1. FrY₂F₇ (Cmmm), neutral missing F atom (site 1 of 3), supercell of 30 atoms: DD-RSH-CAM calculated widest gap near the Fermi level 7.745 eV, calculated gap between filled and empty levels 3.236 eV, net spin moment of the cell 1 μB, largest spin moment on one atom 0.045 μB
2. Fe₂PtNi (I4̄m2): DFT-PBEsol elastic constant C12 189.7 GPa, elastic constant C13 174.8 GPa, elastic constant C33 286.9 GPa, elastic constant C44 118.8 GPa, largest spin moment on one atom 2.776 μB, Poisson's ratio (Hill average) 0.318
3. NbW₂MoTe₈ (P3m1), Al at the W position (site 1 of 2), 1 in every 6 substituted: r2SCAN+rVV10 lattice constant a 3.604 Å, lattice constant c 28.17 Å, mean distance from the doped site to its 6 nearest neighbours 2.804 Å, change in volume per atom 1.208 %
4. TiPtAu (I4mm), (110)-oriented surface, 9.4 Å thick: HISS+SOC calculated band gap 0.0 eV